compound  space group  system  method  remark  result
Si3Ge:Al (P-4m2, [Al] = 7.5×10²⁰ cm⁻³, 2.08% of Si sites)  -  ordered alloy, periodic array of neutral dopants, site beside 2 Si and 2 Ge, at the undoped r2SCAN lattice, site symmetry mm2, no spin-orbit coupling  HSE06 on r²SCAN geometries  not checked against measurements; another form is close in energy, and other methods may prefer it  hole Fermi energy measured down from the top of the valence band 0.275 eV; conduction band edge energy measured from the Fermi level 1.091 eV
PdSi  Pnma  -  RPBE + defect scattering theory  not checked against measurements  Δρ0 per at.% excess Pd, Si-vacancy-compensated, dilute limit 33.6 μΩ·cm
gas-phase ion-pair formation e⁻ + CH2C≡CH → CHCCH⁺ + H⁻ + e⁻  -  parent molecule: propargyl radical  CCSD(T)//ωB97X-D3(BJ)  not checked against measurements  thermodynamic threshold energy at 0 K 12.37 eV
gaseous Zn(CH2Ph)Cl  -  name: (benzyl)chlorozinc  ωB97M-V without VV10//ωB97X-D3(BJ)  -  magnitude of the dipole moment 2.35 D
InGaZnO4  P2/m  vacancy of O, with its cations ordered, in its lowest form at each charge  r2SCAN  not checked against measurements  lowest eigenvalue of the elastic dipole tensor in charge state +2, with the Fermi level at the VBM (positive for lattice expansion) 1.2 eV; intermediate principal value of the elastic dipole tensor (positive = expansive) for charge state +2, Fermi level at the VBM 6.5 eV; largest principal value of the elastic dipole tensor in charge state +2 with the Fermi level at the VBM (positive for lattice expansion) 13.7 eV
Ti solute atom at the Σ3 (111) symmetric tilt grain boundary about [1-10] in fcc Ir  -  substituting for Ir on the boundary plane, one solute atom per 0.77 nm²  r2SCAN  this method missed its lab check  segregation energy relative to a substitutional site in bulk Ir (negative = favorable segregation) -0.09 eV
OH/H-terminated GaN(10-10) (one OH on each surface Ga, one H on each surface N)  -  band of the Ga-O stretch of OH bonded to Ga (mixed with the antisymmetric Ga-N stretch of NH bonded to three Ga; skeletal bend at NH bonded to three Ga; 6 modes per cell), 1.0 nm² cell  rev-vdW-DF2  -  average interatomic distance in the bonds that stretch 1.843 Å
0.25 ML O(hcp)/Ru(0001)-(2×2)  -  C atom (in C2H6N; bonded to 3 H and N; C-N 1.47 Å) of the adsorbed product of the step Ti(NMe2)4 → Ti(NMe2)3* + NMe2*, coverage 0.99 per nm²  PBEsol ΔSCF on r²SCAN+rVV10 geometries  its lab check passed, but had no case like this; the product may have lower forms  C 1s core-level binding energy relative to EF (calibrated against one experimental peak) 285.23 eV
the aqueous cleavage of the Si-N bond of Si(NH2)2F-NHSiH3 (a cluster model of silicon nitride) by water (helped by H3PO4)  -  3 further explicit waters, etchant at 1 mol/L, associative path  ωB97M-V/SMD//B3LYP-D4  this method missed its lab check  ΔE_elec of the reactant complex vs. separated reactants -55.6 kJ/mol; ΔE_elec of TS1 (Si-O formation) vs. separated reactants -57.6 kJ/mol; electronic energy of adduct IM1 with respect to the separated reactants -98.0 kJ/mol; Eel(TS2, 2 H transfers) − Eel(separated reactants) -77.3 kJ/mol; electronic energy of the adduct intermediate IM2 with respect to the separated reactants -142.1 kJ/mol; E_elec of the Si–O bond-forming transition state TS3 relative to the sum of the isolated reactant energies -113.6 kJ/mol
silicon (001) with a three-layer germanium overlayer and a clean (2×1) surface  -  reaction Ge2H6(g) → GeH3* + GeH3* (dissociative adsorption; the two halves go to facing atoms of two dimer rows) at whichever two nearby dimer atoms give the lowest path (bare Ge and bare Ge), 2.36 nm² cell  rev-vdW-DF2//r²SCAN+rVV10  r2SCAN+rVV10 missed its lab check on barriers  activation energy from the adsorbed state 0.68 eV; ΔE‡ measured from the infinitely separated reactants 0.17 eV; reverse activation energy 1.30 eV; overall energy barrier (largest rise from any state to a later one) 0.68 eV
wurtzite AlN  P63mc  Li on Al's site  r2SCAN  the spin is unsure; this charge state isn't settled  m_loc(Li), q = 0, PAW-sphere projection 0.03 Bohr magnetons
pristine W(110)  -  ordered monolayer of the amine C4H11N (R-NH2 → RNH2*, R = butyl)  optB88-vdW on rev-vdW-DF2 geometries  not checked against measurements; a small difference, which magnifies errors  energy change per molecule added on taking the packing density from 3.54 to 4.04 per nm² (negative if energy is released) -0.9 eV; energy change per molecule added on taking the packing density from 4.04 to 4.72 per nm² (negative if energy is released) -1.3 eV
monoclinic As2Se3  P21/c  Mo on As's site, on the 4e site with 3 Se neighbours at a mean 2.43 Å  HSE06  -  minimum Mo–Se interatomic distance in charge state -1 2.48 Å; Mo displacement from the ideal lattice site, charge state -1 0.73 Å
SiC  P6_3mc  substitutional S on the Si site at the (5,3) triple Shockley stacking fault on the (0001) plane, 4H polytype, Zhdanov numbers counted towards the Si face, charge 0  r²SCAN (VASP)  not checked against measurements; a lower structure may be missing  ΔE_seg = E(site nearest fault plane) − E(bulk cubic site) -0.142 eV
Σ19 (331)[1-10] symmetric tilt grain boundary in rock-salt TiN  -  -  r²SCAN + Landauer transport  this method missed its lab check on pure metals' clean boundaries; may not be converged  RA of the spin-up channel alone 1.73 fΩ m²; RA_↓ 1.90 fΩ m²
layered hexagonal AlN (layers constrained to be planar) co-doped with 2.08% Be on the cation sublattice and 2.08% O on the anion sublattice  -  stress-free, one quasi-random Al47BeN47O cell  r2SCAN  not checked against measurements  relative energy with respect to the wurtzite phase 229.8 meV per formula unit
amorphous In-Ga-Zn oxide (In:Ga:Zn = 2:1:2)  -  O atom (neighbours In at 2.03 Å (which has 4 O), In at 2.12 Å (5 O), In at 2.25 Å (5 O), In at 2.30 Å (6 O); 1.85 Å from the defect) at an O vacancy (charge +2; the missing O was bonded to 2 In and 1 Zn; nearest metals In at 2.3 Å, In at 2.4 Å, Zn at 2.8 Å, In at 2.8 Å and In at 3.1 Å)  r²SCAN with half a core hole  such values missed their lab check; a learned potential made the glass  change in oxygen K-edge X-ray absorption onset energy from that of the same atom without the defect 0.18 eV; O K-edge NEXAFS centroid shift referenced to the same atom without the defect 0.04 eV
H/Si(001)-(2×1), H-covered everywhere but the reaction site  -  reaction H2O(g) → OH* + H* (dissociative adsorption) at the two atoms of one dimer (bare Si and bare Si), 2.36 nm² cell  RPBE//r²SCAN+rVV10  r2SCAN+rVV10 missed its lab check on barriers  activation energy from the adsorbed state 0.26 eV; ΔE‡ measured from the infinitely separated reactants -0.09 eV; reverse activation energy 2.13 eV
second transition state in the aqueous cleavage of the Al-N bond of [Al(OH)3-NH2]⁻ (a cluster model of AlN in an alkali) by H3PO4  -  3 further explicit waters, etchant at 1 mol/L, a path on which the metal first binds the new group; at this point: Al-N breaks  B3LYP-D4/C-PCM  -  Al(central)–N(leaving) bond length 3.109 Å; magnitude of the unstable-mode frequency 110 cm⁻¹
gas-phase dissociative ionization e⁻ + 4-MeOC6H4NH2 → C7H7O⁺ (SMILES COc1cc[c]cc1) + NH2 + 2 e⁻  -  parent molecule: 4-methoxyaniline  r²SCAN-D4//ωB97X-D3(BJ)  a ground state's spin is unsure  thermodynamic threshold energy at 0 K 12.12 eV
Sc3OsC4  C2/m  r2SCAN structure, axes b < c < a  HSE06  -  ρ0λ from the directionally averaged conductivity in the constant-mean-free-path approximation 27.7 ×10⁻¹⁶ Ω m²
CsCl-type RuSi  Pm-3m  -  RPBE  not checked against measurements  resistivity–mean free path product, constant-λ approximation 16.9 ×10⁻¹⁶ Ω m²
the reaction SiBr* + H* → HBr* + Si* on Si-terminated NbSi2(10-12)  -  -  r²SCAN+rVV10//rev-vdW-DF2  not checked against measurements  ΔrE for separately adsorbed species 1.77 eV
gas-phase dissociative electron attachment e⁻ + HfCpF3 → HfCpF2 + F⁻  -  -  B2GP-PLYP-D3(BJ)//ωB97X-D3(BJ)  not checked against measurements  thermodynamic threshold energy at 0 K 3.39 eV
equilibrium in water between reactants [SbF2(OH)4]⁻ + HF and products [SbF3(OH)3]⁻ + H2O  -  -  ωB97M-V/SMD//B3LYP-D4 with 12 explicit outer waters plus a DLPNO-CCSD(T) correction found without them  not checked against measurements, and ωB97M-V/SMD's mean absolute error on binding constants is 1.8 log units  log_10 K (25 °C) 3.1
shorted PbTiO3-based FeCAP (P4mm phase, (001) orientation) with Pt(001) electrodes  -  17 cation planes thick, ending in PbO, fcc Pt strained to fit the film, single domain, with Ba in place of all the outermost cations at its top interface, polarized away from the top interface  PBEsol on r²SCAN+rVV10 geometries  not checked against measurements; an interface reacted  out-of-plane electric field in the film (negative when opposite to the polarization) -1.5 MV/cm
gaseous IrHF⁻  -  anion of: fluorohydridoiridium  ωB97M-V//ωB97X-D3(BJ)  -  ground-state multiplicity 3
SiBr2N(CH3)2 on a ScSi(010) surface terminated by both Sc and Si atoms (indexed with c < a < b)  -  -  optB88-vdW//rev-vdW-DF2  the same calculation in rev-vdW-DF2 missed its lab check; some starts fell apart, so it may be short-lived  formation energy referenced to gas-phase CH4, NH3, SiH4, HBr and H2 -2.60 eV
aqueous-phase [PtCl(OH)4(H2O)]−  -  octahedral, singlet  B3LYP-D4/C-PCM with no outer waters  -  highest harmonic vibrational frequency 3781 cm⁻¹
breaking of the silicon-silicon bond in Si(SiH3)F2-SiH3 (a molecular model of silicon) by the HF2⁻ ion in water  -  3 further explicit waters, etchant at 1 mol/L, associative path  DLPNO-CCSD(T)/CBS//B3LYP-D4 plus ωB97M-V/SMD solvation  this method missed its lab check; in ωB97M-V/SMD it lies below a neighboring minimum, so is no barrier from that side  ΔG(TS4) vs. separated reactants (2 H transfers, 25 °C) 33.7 kJ/mol
gaseous SiF3(O2CH)  -  name: trifluoro(formato)silane  ωB97M-V without VV10//ωB97X-D3(BJ)  -  magnitude of the dipole moment 2.17 D
TiSi2  Fddd  Br migration by the interstitial mechanism, at rest Br takes a site of Si and pushes that atom out  r2SCAN  not checked against measurements; the small cell strains the saddle, raising its energy  migration barrier for 3D diffusion without ZPE correction 2.38 eV; activation barrier for 3D migration including zero-point vibrational energy 2.37 eV